Formula; Space group; System; Functional; Remark; Result
Si2W; #139; indium diffusion via vacancies, substitutional on the Si site, paired with V_Si; RPBE on r²SCAN geometries; "not checked against measurements; may not be converged with the cell's size"; solute–vacancy binding energy (positive = attractive) 0.23 eV
H2 dissociation (H2* → 2 H*) on Ru(0001) with 5.9 preadsorbed C2H5 per nm²; -; A = 1.02 nm²; harmonic transition-state theory on r²SCAN+rVV10//rev-vdW-DF2; "the same calculation in rev-vdW-DF2 missed its lab check on clean surfaces' barriers; a stray imaginary mode, so a lower structure may lie near; an adsorbed state may be short-lived; getting through the layer probably has a higher barrier; no saddle, as the path falls straight to the products"; "decadic logarithm of the forward rate coefficient in s⁻¹ at 200 °C 13.0; decadic logarithm of the forward rate coefficient in s⁻¹ at 300 °C 12.7; decadic logarithm of the forward rate coefficient in s⁻¹ at 400 °C 12.4"
a-In-Zn-O (In:Zn = 2:1) containing an O_i defect; -; at a site where it rests at charge 0 as a peroxide ion, with O bonded to Zn at 2.02 Å, In at 2.31 Å, and O bonded to In at 2.12 Å, Zn at 2.15 Å, Zn at 2.16 Å; r2SCAN meta-GGA; "a learned potential made the glass; not checked against measurements, and a related check on crystals missed; one site in one model"; (0/−2) charge transition level above the VBM 0.42 eV
dimerized Si(100) (2×1) with a monolayer of H, one on each dimer atom; -; "surface Si atom (bonded to H and 2 Si, and to Ru of the adsorbate; 0.4 Å above the adsorbate-free surface's top heavy atom) beside the adsorbed product of the step Si-H* + RuCp2 → Si-Ru(C5H5)* + CpH, θ = 0.85 nm⁻²"; PBEsol ΔSCF on r²SCAN+rVV10 geometries; "its lab check passed, but had no case like this; the product may have lower forms"; "BE(Si 2p3/2) relative to E_vac of the surface prior to adsorption (single-line experimental calibration) 104.11 eV; silicon 2p3/2 core-electron binding energy shift (ΔCEBE) from the same level in the substrate 0.12 eV"
MoOF4···Si(O)(OSiH3)2 precursor complex en route to MoO(OSiF(OSiH3)2)F3 in the gas phase; -; "singlet; second reactant: a molecular model of a silanone, which is an Si=O; surface modeled: silica"; r²SCAN-D4//ωB97X-D3(BJ) (ωB97X-V for some structures); not checked against measurements; H − H(separated reactants) at 298 K -84.1 kJ/mol
splitting of a free CrF2 molecule into neutral CrF and F fragments; -; -; B2GP-PLYP-D3(BJ)//ωB97X-D3(BJ); not checked against measurements; bond dissociation energy (BDE) at 0 K 5.19 eV
amorphous SiBCN containing 8 atomic percent hydrogen (modeled as Si28B24N54C8H10); -; one N2 molecule, at one cell's bottleneck, in a ring of 3 Si, 2 B, 1 C and 4 N atoms, centred 1.17 Å from the nearest atom of the undisturbed glass, closest contact N to N 2.26 Å, at the transition state; r²SCAN+rVV10; "the glass is a bond-switching model; for the intact gas, which may also react with the glass; counted from a lower form of the glass"; "highest harmonic normal-mode frequency of the gas species with the glass network fixed 2280 cm^-1; guest harm. vib. freq. (2nd highest, glass fixed) 460 cm^-1; 3rd highest harmonic frequency from the guest-only partial Hessian 410 cm^-1; guest harm. vib. freq. (4th highest, glass fixed) 340 cm^-1; guest harm. vib. freq. (5th highest, glass fixed) 260 cm^-1"
reaction chain-C6* → CCCC* + C2* on Si-terminated C54-TiSi2(111); -; chain-C6: a chain of bare carbon atoms; rev-vdW-DF2; "this method missed its lab check; the surface itself rearranges"; Ea from the adsorbed reactant 0.99 eV
gas-phase reaction RhCp(CO)2 → Rh(CO)2 + Cp; -; -; PBE0-D3(BJ); -; "shortest Rh–C bond distance to the departing ligand in the reactant 2.235 angstrom; max. Rh-C bond length, leaving ligand in reactant 2.288 angstrom; Wiberg-Mayer bond order to the leaving group (total) 0.95; Σq_Bader over the atoms of the leaving ligand, reactant state -0.19 e; electronic dissociation energy to unrelaxed fragments 416 kJ/mol"
Mo; #229; unsupported (110) film with a thickness of 1.12 nm, made, 5 atomic layers thick, top surface covered by an ordered chlorine overlayer at 7.1 atoms nm⁻², T = 300 K, current ∥ [1-1-1]; r2SCAN meta-GGA; "not checked against measurements; the adsorbed atoms are so close that they probably repel and overlap"; "ballistic conductance divided by width (Gb/W) 13.7 G₀/nm; Sharvin conductance per unit cross section GSh/A 0.954 ×10¹⁵ S/m²; ballistic conductance per unit area normalised by its bulk value 0.793; electrical conductivity normalized to the bulk value for the same constant relaxation time 0.555; ballistic conductance normalised by that of the bare film for the same transport direction 0.719"
amorphous InGaZnO4; -; "In atom (neighbours O at 2.11, 2.15, 2.21 and 2.37 Å; H at 1.73 Å; nearest metal Zn at 3.06 Å; 1.73 Å from the defect) at interstitial H (charge -1; as H on metal; nearest metals In at 1.7 Å, Ga at 2.4 Å, In at 2.6 Å, In at 3.1 Å and In at 3.2 Å)"; LAK ΔSCF on r²SCAN geometries; "not checked against measurements; a learned potential made the glass; usually not the lowest form at this charge; without the cell's charged background, about 0.2 eV higher per unit of positive charge"; In 3d binding energy relative to the average for indium in the defect-free film -0.16 eV
amorphous SiO2 with 4.1 OH per nm²; -; (cyclopentadienyl)tris(dimethylamido)zirconium adsorbed, 1.45 nm² cell; r²SCAN+rVV10; "one patch of a glass that a learned potential made; the slab has a lower form"; "shortest distance from the molecule's N to the surface's H 1.60 angstrom; maximum Zr-N bond elongation upon adsorption 4 %; total Bader charge of the adsorbed molecule 0.21 e"